PBE+D3(BJ) predicts that the point defect Sb(W) in WMoS2Se2 (space group P-6m2, No. 187) (1 out of 4) (remark: doubtful) has a M_tot per cell of 0.164 Bohr magnetons and a maximum spin magnetic moment on a single atom of 0.030 Bohr magnetons.
mBJ predicts that the neutral point defect H(i) in zinc-blende ZnS (space group F-43m, No. 216) (periodic cell with 32 atoms) has a M_tot per cell of 1 Bohr magnetons and a maximum spin magnetic moment on a single atom of 0.311 Bohr magnetons.
revPBE+D3(BJ) gives the neutral point defect Vac(F) (next to 6 F and 3 Lu) in LuF3 (space group P-3c1, No. 165) (periodic cell with 24 atoms) a M_tot per cell of 1 Bohr magnetons and a maximum spin magnetic moment on a single atom of 0.257 Bohr magnetons.
PBE gives the neutral point defect H(i) in Hf3ZrS8 (space group P-3m1, No. 164) (periodic cell with 36 atoms) (remark: doubtful) a M_tot per cell of 0.000 Bohr magnetons and a maximum spin magnetic moment on a single atom of 0.000 Bohr magnetons.
LAK gives the point defect Bi(Te) in Pb2STe (space group R-3m, No. 166) (1 out of 7) (remark: doubtful) a M_tot per cell of 0.926 Bohr magnetons and a maximum spin magnetic moment on a single atom of 0.378 Bohr magnetons.
RPBE gives the neutral point defect Vac(Si) in Ge3Si3N8 (space group P-6, No. 174) (periodic cell with 28 atoms) (remark: doubtful: the moment doesn't fit the electron count, so bands are partly filled on this k-mesh) a M_tot per cell of 3.536 Bohr magnetons and a maximum spin magnetic moment on a single atom of 0.940 Bohr magnetons.
PBE gives the neutral point defect Vac(N) in InAlN2 (space group I-42d, No. 122) (periodic cell with 32 atoms) (remark: doubtful) a M_tot per cell of 0.459 Bohr magnetons and a maximum spin magnetic moment on a single atom of 0.023 Bohr magnetons.
PBE gives a neutral Ga vacancy in GaAs (space group P3m1) (36-atom cell) (remark: doubtful) a M_tot per cell of 0.233 Bohr magnetons and a maximum spin magnetic moment on a single atom of 0.026 Bohr magnetons.
HSE03 gives Nb substituting for Sn (next to 6 Se) in Sn2SSe3 (space group P-3m1) (8.33% Nb) (remark: doubtful) a M_tot per cell of 0.500 Bohr magnetons and a maximum spin magnetic moment on a single atom of 0.303 Bohr magnetons.
PBEsol predicts that the point defect Y(Hf) (site 2 of 2) in Hf3ZrO8 (space group Pmm2, No. 25) (1 out of 6) (remark: doubtful) has a M_tot per cell of 0.292 Bohr magnetons and a maximum spin magnetic moment on a single atom of 0.024 Bohr magnetons.
LDA predicts that a neutral As-on-Ga antisite (site 3 of 5) in In2Ga5As7 (space group P1) (28-atom cell) (remark: doubtful) has a M_tot per cell of 0.000 Bohr magnetons.
HSE06 gives Cd substituting for Mn (next to 2 Mn and 6 Te) in Mn3PdTe4 (space group C2/m) (1 in 12) a M_tot per cell of 19.01 Bohr magnetons and a maximum spin magnetic moment on a single atom of 4.411 Bohr magnetons.
PBEsol gives the neutral point defect Vac(Pb) in altaite (PbTe) (periodic cell with 32 atoms) (remark: doubtful) a M_tot per cell of 0.490 Bohr magnetons and a maximum spin magnetic moment on a single atom of 0.047 Bohr magnetons.
PBEsol predicts that B substituting for Si (site 1 of 2) in GeSi5N8 (space group I-4) (1 in 10) has a M_tot per cell of 0.999 Bohr magnetons and a maximum spin magnetic moment on a single atom of 0.084 Bohr magnetons.
LDA predicts that the point defect Ga(Si) (site 1 of 2) in SiC (space group P-6m2, No. 187) (1 out of 18) (remark: doubtful) has a M_tot per cell of 0.015 Bohr magnetons and a maximum spin magnetic moment on a single atom of 0.001 Bohr magnetons.
PBEsol predicts that a neutral Sc vacancy (6-fold site) in Sc2GaAlO6 (space group Cm) (30-atom cell) has a M_tot per cell of 3 Bohr magnetons and a maximum spin magnetic moment on a single atom of 0.441 Bohr magnetons.
r2SCAN gives P substituting for Se (site 2 of 4) in Al2Se3 (space group R3) (1 in 24) a M_tot per cell of 0.998 Bohr magnetons and a maximum spin magnetic moment on a single atom of 0.075 Bohr magnetons.
PBE+D3(BJ) gives Sb substituting for Se in W2S3Se (space group P-3m1) (1 in 6) (remark: doubtful: the moment doesn't fit the electron count, so bands are partly filled on this k-mesh) a M_tot per cell of 0.766 Bohr magnetons and a maximum spin magnetic moment on a single atom of 0.107 Bohr magnetons.
PBE gives the neutral point defect Vac(Ti) in Ruddlesden–Popper Sr3Ti2O7 (space group I4/mmm, No. 139) (periodic cell with 24 atoms) a M_tot per cell of 4 Bohr magnetons and a maximum spin magnetic moment on a single atom of 0.621 Bohr magnetons.
PBEsol gives the point defect O(N) in CrN (space group I4/mmm, No. 139) (1 out of 16) a M_tot per cell of 0.436 Bohr magnetons and a maximum spin magnetic moment on a single atom of 1.912 Bohr magnetons.
PBE gives the point defect Mn(Zn) in CdZnTe2 (space group P3m1, No. 156) (1 out of 9) a M_tot per cell of 5.001 Bohr magnetons and a maximum spin magnetic moment on a single atom of 4.220 Bohr magnetons.
r2SCAN gives the point defect Ti(Tl) (next to 1 As and 3 P) in TlAlPAs (space group R3m, No. 160) (1 out of 8) a M_tot per cell of 0.934 Bohr magnetons and a maximum spin magnetic moment on a single atom of 0.641 Bohr magnetons.
PBE predicts that the neutral point defect Vac(O) (site 2 of 6) in TaNbO5 (space group P2/m, No. 10) (periodic cell with 28 atoms) (remark: doubtful: the moment doesn't fit the electron count, so bands are partly filled on this k-mesh) has a M_tot per cell of 1.454 Bohr magnetons and a maximum spin magnetic moment on a single atom of 0.458 Bohr magnetons.
PBE+D3(BJ) predicts that the neutral point defect Vac(Ga) (site 1 of 2) in InGa2AlO6 (space group R3, No. 146) (periodic cell with 40 atoms) has a M_tot per cell of 2.999 Bohr magnetons and a maximum spin magnetic moment on a single atom of 0.382 Bohr magnetons.